Simulation summary

| formula | space group | theory | result | observed |
|---|---|---|---|---|
| LiMgGa$_2$ | P4/mmm, no. 123 | DFT-LDA | density 4.44 g/cm³; states at Fermi level 0.29 per eV per atom | - |
| SrAuSi | P-6m2, no. 187 | BEEF-vdW | density 6.87 g/cm³; states at Fermi level 0.56 per eV per atom | - |
| Na$_2$LiSbSe$_3$ | P2$_1$2$_1$2$_1$, no. 19 | r2SCAN+rVV10 | density 3.83 g/cm³; energy above competing phases 31 meV/atom; cohesive energy 3.09 eV/atom | - |
| Zr3TcOs2 | Cmcm | r2SCAN meta-GGA | density 11.44 g/cm³; energy above competing phases 428 meV/atom; cohesive energy 6.76 eV/atom; states at Fermi level 0.87 per eV per atom | - |
| Mg$_2$IrB$_2$ | Immm, no. 71 | r2SCAN meta-GGA | density 7.23 g/cm³; energy above competing phases 111 meV/atom; cohesive energy 4.86 eV/atom; states at Fermi level 0.32 per eV per atom | - |
| BiTaO4 | I41/a | r2SCAN meta-GGA | density 9.40 g/cm³; cohesive energy 5.96 eV/atom | BiTaO4 (phase not stated): density 9.149 g/cm³ (from XRD lattice parameters) |
| potassium hexafluorogermanate (K$_2$GeF$_6$) | P6$_3$mc, no. 186 | r2SCAN meta-GGA | density 3.38 g/cm³; energy above competing phases -64 meV/atom; cohesive energy 4.20 eV/atom | K2GeF6 (hexagonal): density 3.32 g/cm³ |
| Li2PbS2 | P-3m1 | r2SCAN+rVV10 | density 4.74 g/cm³; energy above competing phases 31 meV/atom; cohesive energy 3.64 eV/atom | - |